Compound, Space group, Case, Functional, Result
Ni5Ta3, Cmmm, -, PBEsol, volume 13 Å³ per atom
C26H18N4Ni, Cmc21, at 3 GPa, LDA, mean electron mass 1.98 electron masses
AsIn8P3Sb2, Pm, -, HSE06, calculated band gap 0.0 eV
GeS3Sr2, C2/c, -, evGW0@PBEsol, calculated band gap 3.2 eV